First-principles data

Within vdW-DF3-opt2, Sb8S3 (space group R-3m) is found to have a net magnetic moment of 0.0 μB/atom.
Sn3ZnCa2 (space group P6_3/mmc) was studied in r²SCAN, where its net magnetic moment equals 0.0 μB/atom.
Ag2CdSiTe3Se (space group P1) was studied in r²SCAN, where its net magnetic moment equals 0.0 μB/atom.
Within r2SCAN+rVV10, LiB6C (space group Amm2) is found to have a net magnetic moment of 0.0 μB/atom.
CrCsN2 (space group Fd-3m) was studied in r²SCAN, where its net magnetic moment equals 0.2 μB/atom.
Within r²SCAN, villiaumite (NaF) is found to have a net magnetic moment of 0.0 μB/atom.
TiFePt2 (space group I4/mmm) was studied in r²SCAN, where its net magnetic moment equals 0.7 μB/atom.
Within r2SCAN+rVV10, MgKSb (space group P4/nmm) is found to have a net magnetic moment of 0.0 μB/atom.
AlFe3Sc2 (space group P6_3/mmc) was studied in r²SCAN, where its net magnetic moment equals 0.0 μB/atom.
Within r²SCAN, TiRuAs (space group Ima2) (remark: the magnetic order is undecided) is found to have a net magnetic moment of 0.1 μB/atom.
Within r²SCAN, Ga2Zn3Te6 (space group C2) is found to have a net magnetic moment of 0.0 μB/atom.
β-AlNi was studied in r²SCAN, where its net magnetic moment equals 0.0 μB/atom.
Within r²SCAN, G-phase Co16Sc6Si7 is found to have a net magnetic moment of 0.0 μB/atom.
Within r²SCAN, TiGeO4 (space group Cmmm) is found to have a net magnetic moment of 0.0 μB/atom.
Within r²SCAN, AlFeMn7Ta3 (space group P3m1) (remark: the magnetic order is undecided) is found to have a net magnetic moment of 0.7 μB/atom.
MoTiGe (space group Pnma) was studied in r²SCAN, where its net magnetic moment equals 0.0 μB/atom.
CrWO4 (space group Cmmm) was studied in r²SCAN, where its net magnetic moment equals 0.0 μB/atom.
W5Li7O16 (space group P1) was studied in r2SCAN+U+rVV10, where its net magnetic moment equals 0.0 μB/atom.
Within r²SCAN, Co2Ca3O7 (space group Cmc2_1) is found to have a net magnetic moment of 0.0 μB/atom.
Within r²SCAN, Ag (space group Fm-3m) is found to have a net magnetic moment of 0.0 μB/atom.
Within HSE, Al2MgO4 spinel (space group Fd-3m) is found to have a net magnetic moment of 0.0 μB/atom.
Within r²SCAN, PdHfH (space group Cmcm) is found to have a net magnetic moment of 0.0 μB/atom.
ZrCaN2 (space group I4_1/amd) was studied in r²SCAN, where its net magnetic moment equals 0.0 μB/atom.
BaLa2Co (space group P-3m1) was studied in r²SCAN (remark: the magnetic order is undecided), where its net magnetic moment equals 0.1 μB/atom.